HSE06 (partly with r2SCAN force constants) + T-matrix and Boltzmann transport predicts that I_C in 4H-SiC (4H polytype, C(h) site, q = +3, no phonon-carrier scattering, defect concentration 1×10²⁰ cm⁻³) (remark: the same calculation in r2SCAN missed its lab check on dopants that give free carriers; the defect's scattering is probably a little low; from a small supercell, whose images affect the defect strongly) has an average inverse phonon lifetime due to defects at 2 THz of 2.2 ns⁻¹, an average inverse phonon lifetime due to defects at 3 THz of 33 ns⁻¹, an average inverse phonon lifetime due to defects at 4 THz of 770 ns⁻¹, an average inverse phonon lifetime due to defects at 6 THz of 77 ns⁻¹, an average inverse phonon lifetime due to defects at 8 THz of 130 ns⁻¹ and an average inverse phonon lifetime due to defects at 12 THz of 140 ns⁻¹.